Computed values

Within r2SCAN, Al3 As4 Ga1 In2 Sb2 (P1) is found to have a longitudinal speed of sound in a polycrystal of 4.770 km/s, a transverse speed of sound in a polycrystal of 2.714 km/s and an elastic Debye temperature of 300.9 K.
CsRb2TaS2Se2 (Fmm2) was studied in PBEsol, where its longitudinal speed of sound in a polycrystal equals 2.455 km/s, its transverse speed of sound in a polycrystal equals 1.279 km/s and its elastic Debye temperature equals 130.7 K.
Within PBEsol, Bi1 Mg1 P1 Sr2 (Cmc21) is found to have a longitudinal speed of sound in a polycrystal of 3.778 km/s, a transverse speed of sound in a polycrystal of 2.199 km/s and an elastic Debye temperature of 232.9 K.
Al3 Co2 Ir1 Rh3 Ti3 (Imm2) was studied in PBEsol, where its longitudinal speed of sound in a polycrystal equals 6.221 km/s, its transverse speed of sound in a polycrystal equals 3.260 km/s and its elastic Debye temperature equals 458.2 K.
Ge1 O6 Sn1 Zn2 (R3) was studied in PBEsol, where its longitudinal speed of sound in a polycrystal equals 6.976 km/s, its transverse speed of sound in a polycrystal equals 3.694 km/s and its elastic Debye temperature equals 563.0 K.
Within PET-OMAD-S (machine-learned potential), Al1 As1 Ga1 Sb1 (Cmmm) is found to have a longitudinal speed of sound in a polycrystal of 4.142 km/s, a transverse speed of sound in a polycrystal of 2.077 km/s and an elastic Debye temperature of 230.8 K.
Within r2SCAN, Co1 Gd1 Pb2 Si1 (Fmm2) is found to have a longitudinal speed of sound in a polycrystal of 3.495 km/s, a transverse speed of sound in a polycrystal of 1.797 km/s and an elastic Debye temperature of 213.4 K.
Within PBEsol, Co2 Ir1 Rh1 Zr4 (Amm2) is found to have a longitudinal speed of sound in a polycrystal of 5.066 km/s, a transverse speed of sound in a polycrystal of 2.378 km/s and an elastic Debye temperature of 310.7 K.